{"compound": "GaAlNP", "space_group": "No. 25", "system": "O_P center, O doping level: 12.5%", "method": "DFT-PBEsol", "a [Å]": 3.293, "lattice constant b [Å]": 3.470, "unit cell dimension c [Å]": 5.133, "doped-site bond distance d_avg, averaged over the 4 nearest neighbours [Å]": 2.288, "relative change in volume per atom [%]": -2.698}